crystal, space group, system, method, remark, result, measured
trigonal PbCdS2, P3m1, -, r²SCAN, -, mean atomic volume 30.0 A^3/atom, -
hexagonal LaCuGe, P6_3/mmc, -, HSE06, -, calculated band gap 0.00 eV, -
ZrIr8, I4/mmm, -, MACE-MPA-0 (machine-learned potential), -, "c44 199.4 GPa; isotropic Poisson ratio (VRH) 0.287; longitudinal sound speed in the polycrystalline material 5.375 km s⁻¹; speed of sound (shear waves, polycrystal) 2.936 km s⁻¹; θ_D from elastic constants 395.2 K", -
Nb5CoSi2, P-4m2, -, optB86b-vdW, -, mean atomic volume 15.5 A^3/atom, -
hexagonal TaCuSi, P6_3/mmc, -, HSE06, -, mean atomic volume 14.1 A^3/atom, -
Si6H16O4P2, P-1, -, HSE06+D3(BJ), doubtful: it includes the strain energy of another functional's geometry, ΔE_f -0.49 eV/atom, -
rhombohedral ordered AlP0.2As0.8, R-3m, -, PET-OMAD-S (machine-learned potential), -, ΔE_f -0.26 eV/atom, -
trigonal Cd2SnSSe2, P-3m1, on the lattice of Pb2SnSSe2, HSE06, -, calculated band gap 0.58 eV, -
cubic CsBi2, Fd-3m, on the lattice of RbBi2, MACE-MPA-0 (machine-learned potential), -, B_0 36 GPa, -
trigonal SnF2O3S2, P3_121, -, LAK, -, calculated band gap 0.61 eV, -
orthorhombic Sr2Ta2O7 (strontium pyrotantalate), Cmcm, -, r2SCAN0, -, calculated band gap 5.45 eV, band gap 4.5 eV
monoclinic Y5HfN6, C2/m, -, r2SCAN+D3(BJ)-ATM+SOC, -, DOS near E_F (about ±0.4 eV) 0.121 states/eV per atom, -
monoclinic ordered Sn0.5Si2.5N4, Pm, +6.75% shear strain between [010] and [001], GFN1-xTB (tight binding), -, hole effective mass m_h* harmonically averaged over directions 2.223 m₀; total energy per atom referenced to zero strain 9.803 meV per atom; shear stress σ_s 4.016 GPa, -
orthorhombic ordered LaCuAl0.5In0.5Ga2, Pmm2, +0.75% biaxial strain in the (100) plane, PBEsol, -, calculated band gap 0.00 eV, -
monoclinic ordered Ga0.4Al0.6As0.2Sb0.8, Cm, +2% uniaxial strain along [010], PBEsol, -, hole effective mass m_h* harmonically averaged over directions 0.101 m₀; total energy per atom referenced to zero strain 2.657 meV per atom; uniaxial tensile stress (negative in compression) 1.550 GPa, -
Si9C7, R3m, -, BEEF-vdW, doubtful, DOS near E_F (about ±0.4 eV) 0.231 states/eV per atom, -
hexagonal ReNb2WSe8, P-6m2, -, mBEEF, doubtful: it includes the strain energy of another functional's geometry, ΔE_f -0.51 eV/atom, -
monoclinic C3H9ClSn, P2_1/m, at 4 GPa, TASK, -, calculated band gap 6.59 eV, -
rhombohedral GeC (germanium carbide), R3m, -, PBEsol, -, hole effective mass m_h* harmonically averaged over directions 0.396 m₀, -
hexagonal HgS (mercury sulfide), P6_3/mmc, -, RPA@r2SCAN, doubtful: it includes the strain energy of another functional's geometry, ΔE_f -0.15 eV/atom, "HgS (red, P3121): formation enthalpy -13.9 kcal/mol (298 K)"
hexagonal MgYCu2, P6_3/mmc, at 5 GPa, r²SCAN, -, DOS near E_F (about ±0.2 eV) 0.687 states/eV per atom, -
Zn4S2SeTe, Pm, "-2.4% biaxial strain in the (001) plane, other dimensions held", PBEsol, -, calculated lowest direct band-gap energy E_dir 0.675 eV, -
trigonal NbV5C3, P31m, -, HSE06, -, DOS near E_F (about ±0.2 eV) 0.306 states/eV per atom, -
monoclinic ordered PbMg0.5Zn0.5Se2, Pm, on the lattice of Pb2CdZnSe4, r²SCAN, -, avg. NN distance r_NN 2.589 angstrom; mean Mg-site bond distance (CN = 4) 2.579 angstrom, -
rhombohedral CaHfN2, R-3m, P2/m order, LDA, doubtful: it includes the strain energy of another functional's geometry, energy difference ΔE with respect to the R-3m ordered configuration 0.026 meV per atom, -
cubic ordered Hf0.25Zr0.75CoFeIn, P-43m, -, mBEEF, doubtful: it includes the strain energy of another functional's geometry, ΔE_f -0.21 eV/atom, -
monoclinic Bi2Si2O7, C2/m, +1% biaxial strain in the (001) plane, r²SCAN, -, mean atomic volume 14.0 A^3/atom, -
orthorhombic Ti6CuRhPt4, Pmmm, -, PBEsol, doubtful: it relaxed to a cell whose proportions differ from the given one's by over 8%, mean atomic volume 14.7 A^3/atom, -
C4H10Br2CuN10, P-1, at 4 GPa, MACE-MPA-0+D3(BJ) (machine-learned potential), without LO-TO splitting, highest phonon wavenumber at q = 0 (without LO–TO splitting) 3468 cm⁻¹, -
rhombohedral CaZnGe2O6, R-3, -, MACE-MPA-0 (machine-learned potential), -, "c44 27.13 GPa; isotropic Poisson ratio (VRH) 0.291; longitudinal sound speed in the polycrystalline material 6.214 km s⁻¹; speed of sound (shear waves, polycrystal) 3.376 km s⁻¹; θ_D from elastic constants 479.2 K", -
tetragonal ordered Ba0.375Sr0.625TiO3, P4/mmm, +3% biaxial strain in the (110) plane, LDA, -, calculated band gap 1.69 eV, -
chalcopyrite copper aluminum ditelluride, -, -3% biaxial strain in the (001) plane, PBEsol, doubtful, CBM effective mass 0.11 m₀, -